DFT results

adsorbate-free Pt(111), B atom (in B2H3; bonded to 2 H and B, and to 2 Pt of the surface; one of 2 alike) of reacted B2H6 (split into B2H3 (on Pt) and 3 × H (on Pt)), at a coverage of 0.94/nm²
functional: r2SCAN+rVV10
remark: other products may be lower
shortest bond length B-H: 1.20 Å
longest bond length B-H: 1.33 Å
bond length B-B: 1.85 Å
shortest bond length B-Pt (to the surface): 2.09 Å
longest bond length B-Pt (to the surface): 2.13 Å
height above the adsorbate-free surface's top heavy atom: 1.7 Å